DFT results

Formula; Case; Functional; Remark; Ground-state partial charge on Ru from Bader analysis [e]; Final-state partial charge on Ru from Bader analysis, including the charge of the core hole [e]
bare (0001)-oriented ruthenium surface; "surface Ru atom (bonded to 9 Ru, and to C of the adsorbate; 0.1 Å above the adsorbate-free surface's top heavy atom; one of 2 alike) beside reacted RuCpEt(CO)2 (split into C8H10ORu (on Ru) and CO (on Ru)), at a coverage of 0.99/nm²"; r2SCAN on r2SCAN+rVV10 geometries; other products may be lower; 0.08; -0.22